When As substituting for Se (next to 3 Ti) in TiMoSe2Te2 [P3m1] (1 in 8) is calculated with DFT (LDA), the ΔE_sub is 1.53 eV.
When Zr_Sc in Mg2ScTaO6 [R3, #146] (site fraction 1/4) is calculated with DFT-PBEsol, the ΔE_sub is 1.97 eV.